{"compound": "the gas-phase reaction Fe(CO)4(PH3) → Fe(CO)4 + PH3", "method": "PBE0-D3(BJ)", "remark": "this method missed its lab check; a ground state's spin is unsure", "enthalpy of bond dissociation at 298 K [kJ mol⁻¹]": 131.8, "ΔS(298 K, 1 bar) for the reaction [J/(mol K)]": 179}
{"compound": "gas-phase reaction Ti(NMe2)3(OMe) → Ti(NMe2)3 + OMe", "method": "r2SCAN-D4//PBE0-D3(BJ)", "remark": "not checked against measurements", "enthalpy of bond dissociation at 298 K [kJ mol⁻¹]": 430.8}
{"compound": "gas-phase reaction Ti(NMe2)4(NH3) → Ti(NMe2)4 + NH3", "method": "r2SCAN-D4//PBE0-D3(BJ)", "remark": "not checked against measurements; a ligand is only loosely held", "enthalpy of bond dissociation at 298 K [kJ mol⁻¹]": 13.7}
{"compound": "gas-phase reaction Sn(NMe2)3(OH) → Sn(NMe2)2(OH) + NMe2", "method": "CCSD(T)//PBE0-D3(BJ)", "remark": "not checked against measurements", "enthalpy of bond dissociation at 298 K [kJ mol⁻¹]": 244.3}